unmodified silver (111), ordered monolayer of the amine C4H11N (R-NH2 → RNH2*, R = butyl), 5.56 molecules per nm², 2 per cell | rev-vdW-DF2 (remark: this kind of calculation missed its lab check; not every molecule is bonded to the surface) | monolayer thickness (from the uncoated surface's top atom to the molecules', not counting H): 7.5 Å
unmodified ZrO2(001) in the monoclinic phase, ordered monolayer of the phosphonic acid C10H6F17O3P (R-PO(OH)2 → RPO3H* + H*, R = 1H,1H,2H,2H-perfluorodecyl, H* on a surface anion), 3.73 molecules per nm², 1 per cell | rev-vdW-DF2 (remark: this kind of calculation missed its lab check) | monolayer thickness (from the uncoated surface's top atom to the molecules', not counting H): 14.6 Å
clean RuAl(110) surface, ordered monolayer of the carboxylic acid C12H24O3 (R-COOH → RCOO* + ½ H2, R = 11-hydroxyundecyl), 5.32 molecules per nm², 2 per cell | rev-vdW-DF2 (remark: this kind of calculation missed its lab check; r2SCAN+rVV10's magnetism here may be an artefact) | monolayer thickness (from the uncoated surface's top atom to the molecules', not counting H): 16.5 Å
bare anatase TiO2(101), ordered monolayer of the sulfonic acid C10H5F17O3S (R-SO3H → RSO3* + H*, R = 1H,1H,2H,2H-perfluorodecyl, H* on a surface anion), 2.07 molecules per nm², 2 per cell | rev-vdW-DF2 (remark: this kind of calculation missed its lab check) | monolayer thickness (from the uncoated surface's top atom to the molecules', not counting H): 9.9 Å
bare CoSi2(111), ending in a Si-Co-Si trilayer, ordered monolayer of the thiol C6H6S (R-SH → RS* + ½ H2, R = phenyl), 4.1 molecules per nm², 2 per cell | rev-vdW-DF2 (remark: this kind of calculation missed its lab check) | monolayer thickness (from the uncoated surface's top atom to the molecules', not counting H): 5.1 Å
unmodified nickel (111), ordered monolayer of the amine C6H7N (R-NH2 → RNH2*, R = phenyl), 4.81 molecules per nm², 2 per cell | rev-vdW-DF2 (remark: this kind of calculation missed its lab check) | monolayer thickness (from the uncoated surface's top atom to the molecules', not counting H): 5.8 Å
unmodified rhodium (111), ordered monolayer of the phosphonic acid C8H19O3P (R-PO(OH)2 → RPO3H* + ½ H2, R = octyl), 4.6 molecules per nm², 2 per cell | rev-vdW-DF2 (remark: this kind of calculation missed its lab check) | monolayer thickness (from the uncoated surface's top atom to the molecules', not counting H): 11.7 Å
clean TiN(100) surface, ordered monolayer of the sulfonic acid C6H6O3S (R-SO3H → RSO3* + ½ H2, R = phenyl), 4.48 molecules per nm², 2 per cell | rev-vdW-DF2 (remark: this kind of calculation missed its lab check) | monolayer thickness (from the uncoated surface's top atom to the molecules', not counting H): 6.6 Å
clean RuO2(110) surface, ordered monolayer of the carboxylic acid C5H10O2 (R-COOH → RCOO* + H*, R = butyl, H* on a surface anion), 2.55 molecules per nm², 1 per cell | rev-vdW-DF2 (remark: this kind of calculation missed its lab check; r2SCAN+rVV10's magnetism here may be an artefact; without spin, though the layer may be magnetic) | monolayer thickness (from the uncoated surface's top atom to the molecules', not counting H): 3.1 Å
bare Au(111), ordered monolayer of the carboxylic acid C13H10O2 (R-COOH → RCOO* + ½ H2, R = biphenyl-4-yl), 4.58 molecules per nm², 2 per cell | rev-vdW-DF2 (remark: this kind of calculation missed its lab check; without the herringbone reconstruction) | monolayer thickness (from the uncoated surface's top atom to the molecules', not counting H): 11.2 Å
unmodified niobium (110), ordered monolayer of the carboxylic acid C19H38O2 (R-COOH → RCOO* + ½ H2, R = octadecyl), 5.21 molecules per nm², 2 per cell | rev-vdW-DF2 (remark: this kind of calculation missed its lab check; a carboxylate has bent over, and binds through its carbon too) | monolayer thickness (from the uncoated surface's top atom to the molecules', not counting H): 22.0 Å
bare tetragonal W2N(001), of the β-Mo2N type, ordered monolayer of the carboxylic acid C9H18O2 (R-COOH → RCOO* + ½ H2, R = octyl), 5.46 molecules per nm², 1 per cell | rev-vdW-DF2 (remark: this kind of calculation missed its lab check) | monolayer thickness (from the uncoated surface's top atom to the molecules', not counting H): 11.8 Å